formula; symmetry; theory; highest NQR line (Cu) [MHz]
tetragonal CuBa4; I4/m; r2SCAN meta-GGA; 1.89